Calculated properties

Calculations on NiCu4Zn4 (I4/mmm) with r2SCAN yield a C11 of 230 GPa, a C12 of 62.6 GPa, a C13 of 119 GPa, a C33 of 175 GPa, a C44 of 73.1 GPa and a C66 of 15.8 GPa. With r2SCAN, we obtain for ordered Hf0.5Zr0.5Ni (Amm2) a C11 of 223 GPa, a C12 of 135 GPa, a C13 of 129 GPa, a C22 of 207 GPa, a C23 of 106 GPa and a C33 of 227 GPa. Calculations on C6H16N6NiS2 (P-1) with r2SCAN+rVV10 yield a C44 of 15.0 GPa, a C55 of 16.4 GPa, a C66 of 6.2 GPa, a C14 of 5.0 GPa, a C15 of -6.2 GPa and a C16 of -1.7 GPa. With r2SCAN+rVV10, we obtain for Ba2PtSb2 (C2/m) a C11 of 79.2 GPa, a C12 of 26.6 GPa, a C13 of 27.8 GPa, a C22 of 81.6 GPa, a C23 of 34.7 GPa and a C33 of 73.8 GPa. With r2SCAN+rVV10, we obtain for C16H20MnN6O8 (P-1) a C24 of -2.6 GPa, a C25 of 1.5 GPa, a C26 of -8.5 GPa, a C34 of 0.2 GPa, a C35 of -12.0 GPa and a C36 of -3.2 GPa. With r2SCAN+U, we obtain for Fe11O12 (P-1) a C44 of 64.7 GPa, a C55 of 82.0 GPa, a C66 of 60.3 GPa, a C14 of -4.4 GPa, a C15 of 5.9 GPa and a C16 of 8.9 GPa. With r2SCAN, we obtain for Sc3Ni2Cu2 (C2/m) a C46 of 6.4 GPa. Calculations on PrPtSn (P-62m) with r2SCAN yield a C11 of 170 GPa, a C12 of 63.0 GPa, a C13 of 83.5 GPa, a C33 of 164 GPa and a C44 of 57.4 GPa. Calculations on Mg2Ga2S5 (P-3m1) with r2SCAN+rVV10 yield a C11 of 122 GPa, a C12 of 42.7 GPa, a C13 of 16.4 GPa, a C33 of 61.1 GPa, a C44 of 16.5 GPa and a C14 of 1.9 GPa. Calculations on Ni2ZrTe3 (P21/m) with r2SCAN+rVV10 yield a C11 of 36.5 GPa, a C12 of 20.1 GPa, a C13 of 22.1 GPa, a C22 of 91.1 GPa, a C23 of 26.3 GPa and a C33 of 76.0 GPa. Calculations on LaZnFeSnO6 (Pc) with r2SCAN+U yield a C44 of 59.3 GPa, a C55 of 79.5 GPa, a C66 of 60.8 GPa, a C15 of -5.2 GPa, a C25 of -4.5 GPa and a C35 of 6.2 GPa. Calculations on LiCu2O2 (Pnma) with r2SCAN yield a C44 of 38.1 GPa, a C55 of 38.8 GPa and a C66 of 31.6 GPa.